Relaxed structures from a DFT study of OH adsorbed on AlN(10-10), with one OH on each top Al and one H on each top N

They can include metastable forms and reference structures, such as a clean host or a free molecule. Learned potentials proposed many of the starting structures, and made any amorphous part.

A slab (Al48H25N48O13, net moment 1 μB), relaxed in r2SCAN+rVV10 with the first 66 atoms held:
134
Lattice="10.556 0 0 -4.6852 8.7729 0 0 0 30" pbc="T T F"
H 3.759 1.331 5
H 6.495 2.793 5.001
H -1.322 4.256 5
H 1.415 5.717 5.001
H 4.154 7.18 5
H -3.665 8.642 5.001
O 1.744 0.235 5.521
O 4.482 1.697 5.521
O 7.219 3.159 5.521
O -0.599 4.622 5.521
O 2.139 6.083 5.521
O 4.877 7.546 5.521
H 8.129 1.276 6.295
H 0.311 2.738 6.295
H 3.049 4.2 6.295
H 5.787 5.662 6.295
H -2.032 7.125 6.295
H 0.706 8.587 6.295
Al 1.382 0.71 7.15
N 8.305 0.917 7.241
Al 4.12 2.172 7.15
N 0.487 2.38 7.241
Al 6.857 3.634 7.15
N 3.225 3.842 7.241
Al -0.961 5.096 7.15
N 5.963 5.304 7.241
Al 1.777 6.558 7.15
N -1.856 6.766 7.241
Al 4.515 8.021 7.15
N 0.882 8.228 7.241
Al 6.636 0.75 8.088
N 3.014 0.944 8.072
Al -1.182 2.212 8.088
N 5.751 2.406 8.072
Al 1.556 3.675 8.088
N 8.489 3.868 8.072
Al 4.293 5.137 8.088
N 0.671 5.33 8.072
Al -3.525 6.599 8.088
N 3.409 6.792 8.072
Al -0.787 8.061 8.088
N -4.409 8.254 8.072
N 6.924 0.212 9.869
Al 2.738 1.462 9.861
N -0.894 1.675 9.868
Al 5.475 2.924 9.861
N 1.844 3.137 9.868
Al -2.343 4.386 9.861
N 4.582 4.599 9.869
Al 0.395 5.848 9.861
N -3.237 6.061 9.869
Al 3.133 7.31 9.861
N -0.499 7.523 9.869
Al -4.685 8.772 9.861
Al 5.278 0.001 10.768
N 1.645 0.212 10.762
Al 8.015 1.463 10.768
N 4.383 1.675 10.762
Al 0.197 2.925 10.768
N 7.121 3.137 10.762
Al 2.935 4.387 10.768
N -0.697 4.599 10.762
Al 5.673 5.849 10.768
N 2.041 6.061 10.762
Al -2.145 7.311 10.768
N 4.778 7.523 10.762
Al -0.979 5.125 12.549
N 5.955 5.329 12.549
Al 4.497 8.052 12.55
Al 1.374 0.73 12.558
N 8.293 0.951 12.563
Al 4.105 2.18 12.552
N 0.471 2.402 12.564
Al 6.846 3.65 12.551
N 3.213 3.863 12.554
Al 1.763 6.585 12.554
N -1.863 6.799 12.556
N 0.875 8.253 12.556
N 5.747 2.398 13.444
Al 1.545 3.673 13.418
N -2.059 3.868 13.442
Al 4.31 5.12 13.442
Al -3.514 6.591 13.44
N 3.416 6.787 13.448
Al 6.65 0.723 13.477
N 3.024 0.928 13.455
Al 9.384 2.192 13.493
N 0.664 5.334 13.463
Al -0.754 8.031 13.486
N 6.139 8.263 13.458
N 2.088 3.172 15.148
Al -0.02 0.046 15.235
N 6.936 0.199 15.244
Al 5.45 2.927 15.213
Al -2.355 4.42 15.201
N 4.606 4.61 15.222
N -3.23 6.071 15.211
Al 3.123 7.344 15.218
Al 2.777 1.421 15.252
N 9.632 1.679 15.284
Al 0.381 5.87 15.255
N -0.483 7.533 15.274
N 7.1 3.171 16.035
N 1.654 0.177 16.075
N 4.418 1.632 16.13
N -0.701 4.573 16.139
Al 5.714 5.829 16.135
N 2.066 6.04 16.085
N 4.797 7.499 16.089
Al 3.015 4.429 16.188
Al -2.133 7.284 16.155
Al 7.903 1.477 16.332
Al 0.697 8.762 16.389
Al -0.218 2.813 16.615
H 1.52 0.551 17.02
H 4.205 2.057 17.039
H 6.888 3.558 16.962
H -0.968 5.057 17.012
H 1.832 6.361 17.03
H 4.653 7.748 17.07
O 6.766 0.822 17.627
O 1.16 2.559 17.61
O 9.081 2.069 17.692
O 3.363 3.982 17.835
O 5.901 5.31 17.792
O -2.129 6.632 17.78
O 0.324 7.731 17.818
H 1.881 3.092 17.985
H 4.148 4.391 18.227
H 6.681 5.707 18.211
H -1.341 6.974 18.233
H 6.568 1.316 18.425
H 8.983 2.139 18.64
H 0.836 7.983 18.589

A slab (Al48H25N48O13, net moment 1 μB), relaxed in r2SCAN+rVV10 with the first 66 atoms held:
134
Lattice="10.556 0 0 -4.6852 8.7729 0 0 0 30" pbc="T T F"
H 3.759 1.331 5
H 6.495 2.793 5.001
H -1.322 4.256 5
H 1.415 5.717 5.001
H 4.154 7.18 5
H -3.665 8.642 5.001
O 1.744 0.235 5.521
O 4.482 1.697 5.521
O 7.219 3.159 5.521
O -0.599 4.622 5.521
O 2.139 6.083 5.521
O 4.877 7.546 5.521
H 8.129 1.276 6.295
H 0.311 2.738 6.295
H 3.049 4.2 6.295
H 5.787 5.662 6.295
H -2.032 7.125 6.295
H 0.706 8.587 6.295
Al 1.382 0.71 7.15
N 8.305 0.917 7.241
Al 4.12 2.172 7.15
N 0.487 2.38 7.241
Al 6.857 3.634 7.15
N 3.225 3.842 7.241
Al -0.961 5.096 7.15
N 5.963 5.304 7.241
Al 1.777 6.558 7.15
N -1.856 6.766 7.241
Al 4.515 8.021 7.15
N 0.882 8.228 7.241
Al 6.636 0.75 8.088
N 3.014 0.944 8.072
Al -1.182 2.212 8.088
N 5.751 2.406 8.072
Al 1.556 3.675 8.088
N 8.489 3.868 8.072
Al 4.293 5.137 8.088
N 0.671 5.33 8.072
Al -3.525 6.599 8.088
N 3.409 6.792 8.072
Al -0.787 8.061 8.088
N -4.409 8.254 8.072
N 6.924 0.212 9.869
Al 2.738 1.462 9.861
N -0.894 1.675 9.868
Al 5.475 2.924 9.861
N 1.844 3.137 9.868
Al -2.343 4.386 9.861
N 4.582 4.599 9.869
Al 0.395 5.848 9.861
N -3.237 6.061 9.869
Al 3.133 7.31 9.861
N -0.499 7.523 9.869
Al -4.685 8.772 9.861
Al 5.278 0.001 10.768
N 1.645 0.212 10.762
Al 8.015 1.463 10.768
N 4.383 1.675 10.762
Al 0.197 2.925 10.768
N 7.121 3.137 10.762
Al 2.935 4.387 10.768
N -0.697 4.599 10.762
Al 5.673 5.849 10.768
N 2.041 6.061 10.762
Al -2.145 7.311 10.768
N 4.778 7.523 10.762
Al 6.847 3.668 12.549
Al 1.37 0.725 12.553
N 8.298 0.944 12.551
Al 4.096 2.189 12.55
N 0.478 2.405 12.551
N 3.211 3.864 12.551
Al -0.976 5.125 12.553
N 5.957 5.337 12.557
Al 1.767 6.578 12.555
N -1.862 6.799 12.571
Al 4.502 8.034 12.553
N 0.863 8.249 12.567
Al 6.627 0.753 13.402
N 5.748 2.41 13.438
Al 4.312 5.108 13.448
N 6.141 8.253 13.445
N 3.019 0.931 13.453
Al -1.166 2.201 13.452
Al 1.565 3.656 13.45
N -2.068 3.871 13.455
N 0.671 5.333 13.452
Al -3.505 6.587 13.482
N 3.417 6.78 13.452
Al -0.771 8.03 13.52
N 7.175 0.281 15.128
Al 10.544 0.007 15.223
Al 2.716 1.456 15.223
N -0.858 1.687 15.227
Al 5.478 2.922 15.222
N 1.858 3.12 15.225
Al -2.346 4.447 15.232
N 4.59 4.576 15.228
Al 0.388 5.877 15.235
Al 3.138 7.301 15.244
N -3.246 6.083 15.269
N -0.497 7.517 15.326
N 1.623 0.183 16.077
N 4.393 1.671 16.1
N 7.14 3.134 16.087
Al 2.953 4.339 16.141
N -0.661 4.56 16.061
Al 5.67 5.814 16.148
N 2.071 6 16.052
N 4.798 7.487 16.097
Al 8.104 1.516 16.19
Al 0.238 2.909 16.152
Al -2.144 7.298 16.427
Al 0.182 8.709 16.635
H 1.449 0.597 17.001
H 4.127 2.131 16.987
H 6.938 3.445 17.042
H -0.88 4.896 17.008
H 1.931 6.367 16.998
H 4.6 7.853 17.034
O 1.64 8.34 17.483
O 8.431 1.067 17.837
O 0.427 2.37 17.796
O 3.111 3.759 17.775
O 5.7 5.202 17.801
O -2.214 6.217 17.843
O -1.131 8.397 17.778
H -2.905 5.552 17.915
H 6.962 0.114 17.977
H 9.218 1.462 18.241
H 1.168 2.743 18.288
H 3.849 4.146 18.261
H 5.79 5.807 18.54
H -1.038 7.832 18.549

A slab (Al48H25N48O13, net moment 1 μB), relaxed in r2SCAN+rVV10 with the first 66 atoms held:
134
Lattice="10.556 0 0 -4.6852 8.7729 0 0 0 30" pbc="T T F"
H 3.759 1.331 5
H 6.495 2.793 5.001
H -1.322 4.256 5
H 1.415 5.717 5.001
H 4.154 7.18 5
H -3.665 8.642 5.001
O 1.744 0.235 5.521
O 4.482 1.697 5.521
O 7.219 3.159 5.521
O -0.599 4.622 5.521
O 2.139 6.083 5.521
O 4.877 7.546 5.521
H 8.129 1.276 6.295
H 0.311 2.738 6.295
H 3.049 4.2 6.295
H 5.787 5.662 6.295
H -2.032 7.125 6.295
H 0.706 8.587 6.295
Al 1.382 0.71 7.15
N 8.305 0.917 7.241
Al 4.12 2.172 7.15
N 0.487 2.38 7.241
Al 6.857 3.634 7.15
N 3.225 3.842 7.241
Al -0.961 5.096 7.15
N 5.963 5.304 7.241
Al 1.777 6.558 7.15
N -1.856 6.766 7.241
Al 4.515 8.021 7.15
N 0.882 8.228 7.241
Al 6.636 0.75 8.088
N 3.014 0.944 8.072
Al -1.182 2.212 8.088
N 5.751 2.406 8.072
Al 1.556 3.675 8.088
N 8.489 3.868 8.072
Al 4.293 5.137 8.088
N 0.671 5.33 8.072
Al -3.525 6.599 8.088
N 3.409 6.792 8.072
Al -0.787 8.061 8.088
N -4.409 8.254 8.072
N 6.924 0.212 9.869
Al 2.738 1.462 9.861
N -0.894 1.675 9.868
Al 5.475 2.924 9.861
N 1.844 3.137 9.868
Al -2.343 4.386 9.861
N 4.582 4.599 9.869
Al 0.395 5.848 9.861
N -3.237 6.061 9.869
Al 3.133 7.31 9.861
N -0.499 7.523 9.869
Al -4.685 8.772 9.861
Al 5.278 0.001 10.768
N 1.645 0.212 10.762
Al 8.015 1.463 10.768
N 4.383 1.675 10.762
Al 0.197 2.925 10.768
N 7.121 3.137 10.762
Al 2.935 4.387 10.768
N -0.697 4.599 10.762
Al 5.673 5.849 10.768
N 2.041 6.061 10.762
Al -2.145 7.311 10.768
N 4.778 7.523 10.762
Al 6.839 3.662 12.549
N 3.217 3.867 12.549
Al 1.759 6.59 12.55
Al 1.367 0.718 12.552
N 8.289 0.94 12.564
Al 4.108 2.188 12.551
N 0.475 2.401 12.553
Al -0.975 5.123 12.554
N 5.955 5.337 12.556
N -1.863 6.791 12.556
Al 4.507 8.041 12.558
N 0.87 8.261 12.563
N 3.009 0.936 13.444
Al 9.363 2.211 13.418
N 5.759 2.406 13.442
Al 1.572 3.657 13.442
Al 4.304 5.129 13.44
N 0.678 5.324 13.448
Al 6.646 0.729 13.493
N 8.482 3.872 13.463
Al -3.492 6.569 13.486
N 3.401 6.801 13.458
Al -0.774 8.033 13.477
N -4.399 8.239 13.455
N -0.65 1.71 15.148
Al 2.712 1.465 15.213
Al 5.464 2.958 15.201
N 1.868 3.147 15.222
N 4.588 4.609 15.211
Al 0.386 5.882 15.218
Al 3.113 7.357 15.235
N -0.487 7.509 15.244
N 6.894 0.216 15.284
Al 8.198 4.408 15.256
N -3.221 6.071 15.275
Al -4.647 8.732 15.252
N 4.362 1.709 16.034
N 1.679 0.17 16.129
N 7.117 3.111 16.139
Al 2.976 4.367 16.135
N -0.672 4.578 16.084
N 2.059 6.037 16.089
N 4.786 7.489 16.075
Al 0.277 2.968 16.188
Al 5.684 5.823 16.155
Al 5.165 0.015 16.332
Al -2.041 7.301 16.389
Al 7.6 1.35 16.615
H 1.466 0.594 17.039
H 4.149 2.097 16.961
H 6.85 3.594 17.013
H -0.904 4.898 17.03
H 4.653 7.862 17.02
H 1.915 6.285 17.07
O 8.978 1.096 17.61
O -0.661 8.136 17.626
O 6.344 0.603 17.691
O 0.622 2.523 17.837
O 3.163 3.845 17.792
O 5.687 5.17 17.78
O -2.415 6.271 17.817
H -0.855 1.629 17.984
H 1.413 2.924 18.226
H 3.943 4.242 18.211
H 6.473 5.515 18.235
H -0.86 8.634 18.422
H 6.243 0.671 18.639
H -1.904 6.523 18.588

A slab (Al48H25N48O13, net moment 1 μB), relaxed in r2SCAN+rVV10 with the first 66 atoms held:
134
Lattice="10.556 0 0 -4.6852 8.7729 0 0 0 30" pbc="T T F"
H 3.759 1.331 5
H 6.495 2.793 5.001
H -1.322 4.256 5
H 1.415 5.717 5.001
H 4.154 7.18 5
H -3.665 8.642 5.001
O 1.744 0.235 5.521
O 4.482 1.697 5.521
O 7.219 3.159 5.521
O -0.599 4.622 5.521
O 2.139 6.083 5.521
O 4.877 7.546 5.521
H 8.129 1.276 6.295
H 0.311 2.738 6.295
H 3.049 4.2 6.295
H 5.787 5.662 6.295
H -2.032 7.125 6.295
H 0.706 8.587 6.295
Al 1.382 0.71 7.15
N 8.305 0.917 7.241
Al 4.12 2.172 7.15
N 0.487 2.38 7.241
Al 6.857 3.634 7.15
N 3.225 3.842 7.241
Al -0.961 5.096 7.15
N 5.963 5.304 7.241
Al 1.777 6.558 7.15
N -1.856 6.766 7.241
Al 4.515 8.021 7.15
N 0.882 8.228 7.241
Al 6.636 0.75 8.088
N 3.014 0.944 8.072
Al -1.182 2.212 8.088
N 5.751 2.406 8.072
Al 1.556 3.675 8.088
N 8.489 3.868 8.072
Al 4.293 5.137 8.088
N 0.671 5.33 8.072
Al -3.525 6.599 8.088
N 3.409 6.792 8.072
Al -0.787 8.061 8.088
N -4.409 8.254 8.072
N 6.924 0.212 9.869
Al 2.738 1.462 9.861
N -0.894 1.675 9.868
Al 5.475 2.924 9.861
N 1.844 3.137 9.868
Al -2.343 4.386 9.861
N 4.582 4.599 9.869
Al 0.395 5.848 9.861
N -3.237 6.061 9.869
Al 3.133 7.31 9.861
N -0.499 7.523 9.869
Al -4.685 8.772 9.861
Al 5.278 0.001 10.768
N 1.645 0.212 10.762
Al 8.015 1.463 10.768
N 4.383 1.675 10.762
Al 0.197 2.925 10.768
N 7.121 3.137 10.762
Al 2.935 4.387 10.768
N -0.697 4.599 10.762
Al 5.673 5.849 10.768
N 2.041 6.061 10.762
Al -2.145 7.311 10.768
N 4.778 7.523 10.762
Al 4.097 2.189 12.55
Al 6.848 3.667 12.549
N 3.208 3.863 12.549
Al 1.37 0.725 12.553
N 8.299 0.943 12.553
N 0.478 2.404 12.552
Al -0.976 5.124 12.554
N 5.958 5.336 12.555
Al 1.765 6.579 12.555
N -1.861 6.798 12.57
Al 4.505 8.035 12.553
N 0.861 8.249 12.569
Al 6.628 0.751 13.406
N 5.749 2.408 13.435
Al 1.565 3.658 13.45
Al 4.31 5.109 13.442
N 3.416 6.782 13.447
N 6.144 8.253 13.449
N 3.018 0.932 13.455
Al -1.165 2.199 13.454
N -2.065 3.869 13.454
N 0.67 5.335 13.457
Al -3.505 6.585 13.482
Al -0.774 8.031 13.517
N 7.166 0.269 15.138
Al 2.716 1.463 15.223
N -0.856 1.68 15.232
Al 5.478 2.933 15.215
N 1.854 3.122 15.225
Al -2.349 4.442 15.233
N 4.58 4.579 15.212
Al 0.39 5.878 15.24
Al 3.151 7.291 15.241
Al 5.864 8.772 15.231
N -3.236 6.082 15.266
N -0.504 7.518 15.329
N 1.634 0.183 16.09
N 4.394 1.681 16.092
N 7.142 3.128 16.074
Al 2.955 4.343 16.142
N -0.664 4.562 16.065
N 2.07 6.007 16.056
N 4.808 7.475 16.093
Al 8.101 1.516 16.19
Al 0.237 2.908 16.154
Al 5.678 5.79 16.164
Al -2.152 7.288 16.412
Al 0.194 8.724 16.609
H 1.449 0.599 17.011
H 4.138 2.143 16.98
H 6.923 3.474 17.015
H -0.901 4.86 17.017
H 1.937 6.38 17
H 4.618 7.807 17.044
O 1.594 8.343 17.542
O 8.412 1.056 17.836
O 0.438 2.383 17.801
O 3.123 3.768 17.775
O 5.624 5.131 17.78
O -2.403 6.147 17.778
O -1.112 8.388 17.791
H 6.974 0.103 17.971
H 3.874 4.171 18.236
H 9.197 1.434 18.257
H 1.197 2.754 18.269
H 6.407 5.414 18.27
H -2.113 6.446 18.64
H -0.778 8.039 18.619

A slab (Al48H25N48O13, net moment 1 μB), relaxed in r2SCAN+rVV10 with the first 66 atoms held:
134
Lattice="10.556 0 0 -4.6852 8.7729 0 0 0 30" pbc="T T F"
H 3.759 1.331 5
H 6.495 2.793 5.001
H -1.322 4.256 5
H 1.415 5.717 5.001
H 4.154 7.18 5
H -3.665 8.642 5.001
O 1.744 0.235 5.521
O 4.482 1.697 5.521
O 7.219 3.159 5.521
O -0.599 4.622 5.521
O 2.139 6.083 5.521
O 4.877 7.546 5.521
H 8.129 1.276 6.295
H 0.311 2.738 6.295
H 3.049 4.2 6.295
H 5.787 5.662 6.295
H -2.032 7.125 6.295
H 0.706 8.587 6.295
Al 1.382 0.71 7.15
N 8.305 0.917 7.241
Al 4.12 2.172 7.15
N 0.487 2.38 7.241
Al 6.857 3.634 7.15
N 3.225 3.842 7.241
Al -0.961 5.096 7.15
N 5.963 5.304 7.241
Al 1.777 6.558 7.15
N -1.856 6.766 7.241
Al 4.515 8.021 7.15
N 0.882 8.228 7.241
Al 6.636 0.75 8.088
N 3.014 0.944 8.072
Al -1.182 2.212 8.088
N 5.751 2.406 8.072
Al 1.556 3.675 8.088
N 8.489 3.868 8.072
Al 4.293 5.137 8.088
N 0.671 5.33 8.072
Al -3.525 6.599 8.088
N 3.409 6.792 8.072
Al -0.787 8.061 8.088
N -4.409 8.254 8.072
N 6.924 0.212 9.869
Al 2.738 1.462 9.861
N -0.894 1.675 9.868
Al 5.475 2.924 9.861
N 1.844 3.137 9.868
Al -2.343 4.386 9.861
N 4.582 4.599 9.869
Al 0.395 5.848 9.861
N -3.237 6.061 9.869
Al 3.133 7.31 9.861
N -0.499 7.523 9.869
Al -4.685 8.772 9.861
Al 5.278 0.001 10.768
N 1.645 0.212 10.762
Al 8.015 1.463 10.768
N 4.383 1.675 10.762
Al 0.197 2.925 10.768
N 7.121 3.137 10.762
Al 2.935 4.387 10.768
N -0.697 4.599 10.762
Al 5.673 5.849 10.768
N 2.041 6.061 10.762
Al -2.145 7.311 10.768
N 4.778 7.523 10.762
Al 1.367 0.731 12.553
N 8.295 0.945 12.56
Al 4.107 2.194 12.551
N 0.472 2.405 12.56
Al 6.845 3.655 12.553
N 3.215 3.868 12.554
Al -0.976 5.117 12.553
N 5.952 5.331 12.557
Al 1.764 6.581 12.551
N -1.871 6.791 12.557
Al 4.502 8.043 12.553
N 0.87 8.254 12.554
N 3.015 0.942 13.448
Al 1.568 3.658 13.449
N 0.672 5.33 13.448
Al 6.646 0.731 13.455
Al 9.384 2.192 13.471
N 5.752 2.406 13.453
N 8.49 3.865 13.456
Al 4.306 5.118 13.456
Al -3.515 6.58 13.461
N 3.411 6.791 13.451
Al -0.777 8.041 13.453
N -4.41 8.257 13.459
Al -0.01 0.018 15.242
N 6.922 0.209 15.236
Al 2.731 1.481 15.226
Al 5.466 2.946 15.234
N 1.853 3.139 15.23
Al 8.201 4.406 15.236
N 4.583 4.602 15.242
Al 0.382 5.871 15.228
N 7.316 6.062 15.249
Al 3.122 7.33 15.23
N -0.503 7.523 15.237
N -0.895 1.675 15.276
N 1.662 0.191 16.082
N 4.4 1.647 16.076
N 7.133 3.112 16.08
N -0.681 4.575 16.071
N 2.055 6.035 16.074
N 4.789 7.5 16.086
Al 8.006 1.439 16.177
Al 0.226 2.917 16.155
Al 2.948 4.368 16.155
Al 5.682 5.825 16.173
Al -2.134 7.287 16.168
Al 0.6 8.745 16.162
H 1.482 0.523 17.036
H 4.203 1.986 17.025
H 6.966 3.454 17.034
H -0.889 4.904 17.022
H 1.85 6.378 17.02
H 4.598 7.83 17.039
O 8.101 0.791 17.788
O 0.572 2.479 17.812
O 3.131 3.794 17.787
O 5.838 5.251 17.798
O -1.942 6.728 17.794
O 0.759 8.152 17.785
H 1.393 2.857 18.169
H 3.842 4.181 18.311
H 6.563 5.586 18.337
H -1.226 7.114 18.31
H 1.484 8.535 18.291
H 8.252 1.331 18.584
H -0.848 2.831 18.673
O 8.734 2.973 18.854

A slab (Al48H25N48O13, net moment 1 μB), relaxed in r2SCAN+rVV10 with the first 66 atoms held:
134
Lattice="10.556 0 0 -4.6852 8.7729 0 0 0 30" pbc="T T F"
H 3.759 1.331 5
H 6.495 2.793 5.001
H -1.322 4.256 5
H 1.415 5.717 5.001
H 4.154 7.18 5
H -3.665 8.642 5.001
O 1.744 0.235 5.521
O 4.482 1.697 5.521
O 7.219 3.159 5.521
O -0.599 4.622 5.521
O 2.139 6.083 5.521
O 4.877 7.546 5.521
H 8.129 1.276 6.295
H 0.311 2.738 6.295
H 3.049 4.2 6.295
H 5.787 5.662 6.295
H -2.032 7.125 6.295
H 0.706 8.587 6.295
Al 1.382 0.71 7.15
N 8.305 0.917 7.241
Al 4.12 2.172 7.15
N 0.487 2.38 7.241
Al 6.857 3.634 7.15
N 3.225 3.842 7.241
Al -0.961 5.096 7.15
N 5.963 5.304 7.241
Al 1.777 6.558 7.15
N -1.856 6.766 7.241
Al 4.515 8.021 7.15
N 0.882 8.228 7.241
Al 6.636 0.75 8.088
N 3.014 0.944 8.072
Al -1.182 2.212 8.088
N 5.751 2.406 8.072
Al 1.556 3.675 8.088
N 8.489 3.868 8.072
Al 4.293 5.137 8.088
N 0.671 5.33 8.072
Al -3.525 6.599 8.088
N 3.409 6.792 8.072
Al -0.787 8.061 8.088
N -4.409 8.254 8.072
N 6.924 0.212 9.869
Al 2.738 1.462 9.861
N -0.894 1.675 9.868
Al 5.475 2.924 9.861
N 1.844 3.137 9.868
Al -2.343 4.386 9.861
N 4.582 4.599 9.869
Al 0.395 5.848 9.861
N -3.237 6.061 9.869
Al 3.133 7.31 9.861
N -0.499 7.523 9.869
Al -4.685 8.772 9.861
Al 5.278 0.001 10.768
N 1.645 0.212 10.762
Al 8.015 1.463 10.768
N 4.383 1.675 10.762
Al 0.197 2.925 10.768
N 7.121 3.137 10.762
Al 2.935 4.387 10.768
N -0.697 4.599 10.762
Al 5.673 5.849 10.768
N 2.041 6.061 10.762
Al -2.145 7.311 10.768
N 4.778 7.523 10.762
Al 1.368 0.73 12.55
Al 4.099 2.193 12.548
N 8.291 0.945 12.559
N 0.477 2.405 12.556
Al 6.846 3.655 12.557
N 3.21 3.868 12.559
Al -0.969 5.123 12.55
N 5.95 5.327 12.56
Al 1.763 6.58 12.552
N -1.866 6.793 12.558
Al 4.5 8.042 12.55
N 0.87 8.254 12.558
N 5.742 2.404 13.448
N -2.057 3.876 13.443
N 3.411 6.788 13.449
N 6.15 8.246 13.442
Al 6.644 0.732 13.461
N 3.013 0.942 13.451
Al -1.171 2.198 13.455
Al 1.564 3.656 13.461
Al 4.304 5.116 13.459
N 0.673 5.332 13.458
Al -3.51 6.574 13.459
Al -0.775 8.041 13.461
Al -0.003 0.016 15.215
N 6.921 0.198 15.245
Al 2.721 1.481 15.228
N -0.879 1.665 15.232
Al 5.431 2.945 15.233
N 1.843 3.139 15.25
Al -2.337 4.414 15.239
Al 0.384 5.868 15.242
Al 3.12 7.323 15.225
N 4.572 4.605 15.259
N -3.236 6.061 15.254
N -0.499 7.523 15.252
N 7.154 3.051 15.89
N 1.657 0.188 16.063
Al 8.042 1.425 16.141
N 4.386 1.645 16.086
N -0.67 4.572 16.087
N 2.056 6.038 16.087
N 4.791 7.505 16.062
Al 0.203 2.894 16.167
Al 2.934 4.366 16.178
Al 5.68 5.833 16.162
Al -2.137 7.296 16.172
Al 0.602 8.75 16.171
H 1.454 0.533 17.008
H 4.183 1.988 17.032
H -0.912 4.849 17.046
H 1.853 6.391 17.029
H 4.599 7.832 17.015
O 8.255 0.937 17.805
O 0.384 2.26 17.776
O 3.124 3.793 17.805
O -2.002 6.796 17.82
O 0.806 8.194 17.802
O 5.833 5.418 17.853
H 9.09 1.238 18.194
H 7.014 4.162 18.219
O 7.877 3.698 18.271
H 6.45 5.987 18.333
H 1.51 8.58 18.332
H 1.028 2.678 18.356
H 7.695 2.762 18.449
H 3.769 4.237 18.364
H -1.282 7.15 18.351

A slab (Al48H25N48O13, net moment 1 μB), relaxed in r2SCAN+rVV10 with the first 66 atoms held:
134
Lattice="10.556 0 0 -4.6852 8.7729 0 0 0 30" pbc="T T F"
H 3.759 1.331 5
H 6.495 2.793 5.001
H -1.322 4.256 5
H 1.415 5.717 5.001
H 4.154 7.18 5
H -3.665 8.642 5.001
O 1.744 0.235 5.521
O 4.482 1.697 5.521
O 7.219 3.159 5.521
O -0.599 4.622 5.521
O 2.139 6.083 5.521
O 4.877 7.546 5.521
H 8.129 1.276 6.295
H 0.311 2.738 6.295
H 3.049 4.2 6.295
H 5.787 5.662 6.295
H -2.032 7.125 6.295
H 0.706 8.587 6.295
Al 1.382 0.71 7.15
N 8.305 0.917 7.241
Al 4.12 2.172 7.15
N 0.487 2.38 7.241
Al 6.857 3.634 7.15
N 3.225 3.842 7.241
Al -0.961 5.096 7.15
N 5.963 5.304 7.241
Al 1.777 6.558 7.15
N -1.856 6.766 7.241
Al 4.515 8.021 7.15
N 0.882 8.228 7.241
Al 6.636 0.75 8.088
N 3.014 0.944 8.072
Al -1.182 2.212 8.088
N 5.751 2.406 8.072
Al 1.556 3.675 8.088
N 8.489 3.868 8.072
Al 4.293 5.137 8.088
N 0.671 5.33 8.072
Al -3.525 6.599 8.088
N 3.409 6.792 8.072
Al -0.787 8.061 8.088
N -4.409 8.254 8.072
N 6.924 0.212 9.869
Al 2.738 1.462 9.861
N -0.894 1.675 9.868
Al 5.475 2.924 9.861
N 1.844 3.137 9.868
Al -2.343 4.386 9.861
N 4.582 4.599 9.869
Al 0.395 5.848 9.861
N -3.237 6.061 9.869
Al 3.133 7.31 9.861
N -0.499 7.523 9.869
Al -4.685 8.772 9.861
Al 5.278 0.001 10.768
N 1.645 0.212 10.762
Al 8.015 1.463 10.768
N 4.383 1.675 10.762
Al 0.197 2.925 10.768
N 7.121 3.137 10.762
Al 2.935 4.387 10.768
N -0.697 4.599 10.762
Al 5.673 5.849 10.768
N 2.041 6.061 10.762
Al -2.145 7.311 10.768
N 4.778 7.523 10.762
Al 1.368 0.731 12.551
N 8.293 0.944 12.556
Al 4.106 2.193 12.551
N 0.474 2.405 12.555
Al 6.844 3.656 12.551
N 3.212 3.868 12.556
Al -0.975 5.119 12.552
N 5.951 5.331 12.558
Al 1.764 6.58 12.554
N -1.868 6.793 12.56
Al 4.5 8.041 12.552
N 0.869 8.254 12.56
N 3.015 0.939 13.448
N 5.754 2.404 13.448
Al 6.649 0.73 13.458
Al -1.172 2.194 13.456
Al 1.564 3.659 13.453
N -2.066 3.869 13.454
Al 4.303 5.12 13.457
N 0.667 5.333 13.453
Al -3.513 6.579 13.459
N 3.409 6.794 13.454
Al -0.775 8.039 13.465
N -4.408 8.253 13.452
Al 10.541 0.021 15.228
N 6.927 0.212 15.246
Al 2.725 1.488 15.221
N -0.896 1.676 15.243
Al 5.465 2.947 15.225
N 1.838 3.136 15.233
Al 8.201 4.405 15.234
N 4.584 4.601 15.24
Al 0.394 5.867 15.239
Al 3.122 7.326 15.241
N -3.232 6.064 15.251
N -0.5 7.523 15.267
N 1.656 0.199 16.078
N 4.392 1.656 16.059
N 7.134 3.11 16.078
N -0.686 4.576 16.082
N 2.064 6.03 16.069
N 4.797 7.499 16.08
Al 8.026 1.44 16.168
Al 0.209 2.901 16.159
Al 2.944 4.359 16.157
Al 5.68 5.825 16.169
Al -2.147 7.301 16.171
Al 0.606 8.767 16.164
H 1.442 0.573 17.01
H 4.199 2.001 17.007
H 6.925 3.455 17.023
H 1.815 6.253 17.048
H 4.594 7.843 17.026
H -0.829 4.875 17.051
O 8.23 0.871 17.794
O 0.405 2.338 17.79
O 3.12 3.742 17.768
O 5.867 5.244 17.792
O -2.003 6.799 17.844
O 0.79 8.382 17.848
H 8.932 1.273 18.318
H 1.102 2.771 18.298
H 6.567 5.645 18.317
H 1.601 8.632 18.307
H 3.742 4.18 18.356
H -0.177 6.401 18.518
H -1.915 7.484 18.512
O 0.767 6.188 18.654
